First-principles data

Ta3VRh2 in Fmm2 by HISS -> calculated band gap 0.00 eV
Cs3Tl2GaO6 in C2/m, (010) in-plane biaxial strain of -0.75% by DFT (r2SCAN) -> calculated band gap 1.50 eV
Ti2CrN3 in I4/mmm, (001) in-plane biaxial strain of -2.25% by OFR2 -> calculated band gap 0.00 eV
SnSb2Te4 in R-3m by OFR2 -> calculated band gap 0.32 eV
Ca2HfTiO6 in I4/m by PBE0 -> calculated band gap 5.35 eV
CdHg3STe3 in Amm2, at the lattice parameters of MgHg3STe3 by HSEsol -> calculated band gap 0.00 eV
InSb3S2Te4 in Pm, (001)-plane biaxial strain: +2%, cell clamped out of plane by HSE06+D3 -> calculated band gap 0.66 eV
TiPt2S2Se4 in P3m1 by HSE06+D3(BJ) -> calculated band gap 0.00 eV
SnSiO3 in R3m by hybrid DFT (HSE06) -> calculated band gap 1.84 eV
C6H5N3OS in P2_1, pressure: 6 GPa by HSE06+D3(BJ) -> calculated band gap 3.20 eV
chalcopyrite-type zinc tin antimonide, +3% strain along [100], no Poisson relaxation by hybrid DFT (HSE06) -> calculated band gap 0.28 eV; vs observed: unstrained ZnSnSb2 (chalcopyrite, I-42d): band gap 0.4 eV (298 K)
NaSrHgBi in F-43m, -4.5% biaxial strain in the (001) plane, other dimensions held by DFT (r2SCAN) -> calculated band gap 0.60 eV